First-principles data

Formula	Space group	Method	Result
BaSb2Xe5F22	Fmmm	r2SCAN, an upper bound	depth of the polar well 0.0 meV per atom; barrier to reversing the polarisation 0.0 meV per atom
CsKSn2O3 (cesium potassium tin oxide)	Cm	r2SCAN	depth of the polar well 1.8 meV per atom; barrier to reversing the polarisation 1.8 meV per atom
WOBr4	I4	r2SCAN+D4	depth of the polar well 7.3 meV per atom; barrier to reversing the polarisation 7.3 meV per atom
BiZnO3 (bismuth zinc oxide)	R3	r2SCAN	depth of the polar well 3.1 meV per atom; barrier to reversing the polarisation 28.7 meV per atom
Fe3CrO4(OH)4	R3m	r2SCAN+rVV10, an upper bound	depth of the polar well 22.5 meV per atom; barrier to reversing the polarisation 22.5 meV per atom
NbBr5 (niobium bromide)	P-1	r2SCAN+rVV10	depth of the polar well 0.0 meV per atom; barrier to reversing the polarisation 0.0 meV per atom
LiBiTe2 (lithium bismuth telluride)	Fdd2	r2SCAN+D4	depth of the polar well 4.8 meV per atom; barrier to reversing the polarisation 4.8 meV per atom
Ba2Nb2O7 (barium niobium oxide)	Cmc21	r2SCAN, an upper bound	depth of the polar well 3.0 meV per atom; barrier to reversing the polarisation 3.0 meV per atom
AgTmGe2S4	Cm	r2SCAN+rVV10	depth of the polar well 22.5 meV per atom; barrier to reversing the polarisation 22.5 meV per atom
Ge2P2S6	C2/m	r2SCAN+rVV10, an upper bound	depth of the polar well 0.0 meV per atom; barrier to reversing the polarisation 0.0 meV per atom
GaO2H	R3m	r2SCAN+D4	depth of the polar well 12.9 meV per atom; barrier to reversing the polarisation 12.9 meV per atom
CsScSnSe4	Pm	r2SCAN+rVV10	depth of the polar well -5.0 meV per atom; barrier to reversing the polarisation 3.9 meV per atom
NaAcGeS4	P21	r2SCAN	depth of the polar well 5.6 meV per atom
K2Sn(OH)6	R-3	r2SCAN+rVV10	depth of the polar well 0.0 meV per atom; barrier to reversing the polarisation 0.0 meV per atom
NbOBr2	C2	r2SCAN+rVV10	depth of the polar well 2.1 meV per atom; barrier to reversing the polarisation 2.1 meV per atom
LiSi2BO6	P21	r2SCAN, an upper bound	depth of the polar well 0.0 meV per atom; barrier to reversing the polarisation 2.9 meV per atom
DyBiO3 (dysprosium bismuth oxide)	R3c	r2SCAN, an upper bound	depth of the polar well 148.2 meV per atom; barrier to reversing the polarisation 148.2 meV per atom
SbF3	Ama2	r2SCAN, an upper bound	depth of the polar well 51.1 meV per atom; barrier to reversing the polarisation 51.1 meV per atom
Rb2KFeF6 (rubidium potassium iron fluoride)	Fm-3m	r2SCAN+U	depth of the polar well 0.0 meV per atom; barrier to reversing the polarisation 0.0 meV per atom
BiGaO3	Cm	r2SCAN	depth of the polar well 189.7 meV per atom; barrier to reversing the polarisation 189.7 meV per atom
MoO3·H2O	P21	r2SCAN	depth of the polar well 19.1 meV per atom; barrier to reversing the polarisation 19.1 meV per atom
CsHSO4	P21/m	r2SCAN+rVV10	depth of the polar well 0.0 meV per atom; barrier to reversing the polarisation 0.0 meV per atom
GeF3	P21/c	r2SCAN, an upper bound	depth of the polar well 0.0 meV per atom; barrier to reversing the polarisation 0.0 meV per atom
Cd5O6H2	P-3m1	r2SCAN+D4	depth of the polar well 0.0 meV per atom; barrier to reversing the polarisation 0.0 meV per atom